Compound; Space group; System; Method; Average DOS within approximately ±0.4 eV of the Fermi level [states/eV per atom]
ordered Bi2Se0.5S0.5; P-3m1; -; HSE06; 0.396
Sr3RhN3; P63/m; neutral Sr interstitial, 28-atom cell; vdW-DF-cx; 0.627
Sc2AgZn; P4/mmm; Hf at the Sc position, substituted fraction x = 1/16; r2SCAN; 0.781
ordered Hf0.75Ti0.25C; Pmmm; neutral Ti-on-Hf antisite defect (site 2 of 2), cell size N_atoms = 32; PBEsol; 0.154
In3N2P; P3m1; neutral N vacancy (site 2 of 4), 36-atom cell; HSE12s; 0.117
PtTa2S6; C2/m; Sb at the S position (site 2 of 3), substituted fraction x = 1/18; vdW-DF-cx; 0.226
Ba5Bi3; P63/mcm; -; HSE06; 0.325
Hf3Si2; P4/mbm; Pb at the Si position, substituted fraction x = 1/12; PBEsol; 0.641
TiWB2; Amm2; neutral vacancy on the B sublattice (site 1 of 2), cell size N_atoms = 28; optB88-vdW; 0.307
MoRuCoSi3; R3m; W substituting for Mo (4-fold site), 1 in 6; mBEEF; 0.337
Y2In5Sn; Pbam; neutral interstitial O atom, cell size N_atoms = 32; PBEsol; 0.433
Sr2Au4ZnSi3; C222; Sn at the Si position (5-fold site), substituted fraction x = 1/9; SOGGA11; 0.385